## Y4ZnS2 (Cmcm)
DFT (r2SCAN) results
Y 4d orbital occupancy per atom: 2.2
EF-referenced center of mass of the occupied Y 4d partial DOS: -2.26 eV
Zn 3d orbital occupancy per atom: 9.9
EF-referenced center of mass of the occupied Zn 3d partial DOS: -7.07 eV
S 3p orbital occupancy per atom: 4.6
EF-referenced center of mass of the occupied S 3p partial DOS: -5.21 eV

## As3Ca2Cu2 (Cmcm, No. 63)
DFT (r2SCAN) results
Cu 3d orbital occupancy per atom: 9.7
EF-referenced center of mass of the occupied Cu 3d partial DOS: -3.04 eV
As 4s orbital occupancy per atom: 1.8
EF-referenced center of mass of the occupied As 4s partial DOS: -11.07 eV
As 4p orbital occupancy per atom: 4.3
EF-referenced center of mass of the occupied As 4p partial DOS: -3.01 eV

## FeNiCuGe2 (Pmma)
DFT (r2SCAN) results
Ge 4s orbital occupancy per atom: 1.5
EF-referenced center of mass of the occupied Ge 4s partial DOS: -9.42 eV
Ge 4p orbital occupancy per atom: 3.0
EF-referenced center of mass of the occupied Ge 4p partial DOS: -4.12 eV

## NaCl-type InP
DFT (r2SCAN) results
In 5s orbital occupancy per atom: 1.1
EF-referenced center of mass of the occupied In 5s partial DOS: -5.36 eV
In 5p orbital occupancy per atom: 1.6
P 3p orbital occupancy per atom: 3.8
EF-referenced center of mass of the occupied P 3p partial DOS: -2.63 eV

## GaMgSr3 (Cmcm, No. 63)
DFT (r2SCAN) results
Ga 4s orbital occupancy per atom: 1.7
EF-referenced center of mass of the occupied Ga 4s partial DOS: -5.50 eV
Ga 4p orbital occupancy per atom: 3.5
EF-referenced center of mass of the occupied Ga 4p partial DOS: -0.92 eV

## Cl6Cs2GePb (Fm-3m, No. 225)
r2SCAN+rVV10 results
Cs 5p orbital occupancy per atom: 6.0
barycentre of the filled part of the Cs 5p band referenced to the valence band edge Ev: -8.61 eV
Pb 6s orbital occupancy per atom: 1.9
barycentre of the filled part of the Pb 6s band referenced to the valence band edge Ev: -7.56 eV
Pb 6p orbital occupancy per atom: 1.4
Ge 4s orbital occupancy per atom: 1.9

## Ni5Zn6 (Immm, No. 71)
DFT (r2SCAN) results
Ni 3d orbital occupancy per atom: 9.1
EF-referenced center of mass of the occupied Ni 3d partial DOS: -1.82 eV
Zn 3d orbital occupancy per atom: 10
EF-referenced center of mass of the occupied Zn 3d partial DOS: -7.38 eV

## AgCaSr2 (P4mm, No. 99)
DFT (r2SCAN) results
Ag 4d orbital occupancy per atom: 9.9
EF-referenced center of mass of the occupied Ag 4d partial DOS: -4.89 eV